Computed values

## wurtzite-stannite Ag2HgSnSe4, electrons in the conduction band
HSE06 + SOC results
S at carrier concentration 1e+18 cm⁻³ and T = 900 K: -221 μV/K
S at carrier concentration 1e+19 cm⁻³ and T = 900 K: -149 μV/K

## MgIn2Te2Se2 in C2, monoclinic, hole-type charge carriers
r2SCAN + SOC results
S at carrier concentration 1e+18 cm⁻³ and T = 900 K: 674 μV/K
S at carrier concentration 1e+19 cm⁻³ and T = 900 K: 477 μV/K
S at carrier concentration 1e+20 cm⁻³ and T = 900 K: 288 μV/K
S at carrier concentration 1e+21 cm⁻³ and T = 900 K: 126 μV/K

## TmCuSn in P6_3/mmc, hexagonal, electrons in the conduction band
r2SCAN + SOC results
remark: The undoped crystal's own electrons and holes change the coefficient by 10 μV/K or more up to 10²¹ per cm³ at 300 K, up to 10²¹ at 600 K and up to 10²¹ at 900 K, and the second set's often at heavier doping and lower temperature too. Those values hang on the overlap, and on giving electrons and holes the same relaxation time. r2SCAN can close a real gap. In the DFT code and without spin-orbit coupling, HSE06 gives these bands no gap
S at carrier concentration 1e+18 cm⁻³ and T = 900 K: -5 μV/K
S at carrier concentration 1e+19 cm⁻³ and T = 900 K: -5 μV/K
S at carrier concentration 1e+20 cm⁻³ and T = 900 K: -6 μV/K
S at carrier concentration 1e+21 cm⁻³ and T = 900 K: -8 μV/K

## BiGaO3 in P4mm, holes
r2SCAN + SOC results
S at carrier concentration 1e+18 cm⁻³ and T = 900 K: 721 μV/K
S at carrier concentration 1e+19 cm⁻³ and T = 900 K: 523 μV/K
S at carrier concentration 1e+20 cm⁻³ and T = 900 K: 328 μV/K
S at carrier concentration 1e+21 cm⁻³ and T = 900 K: 151 μV/K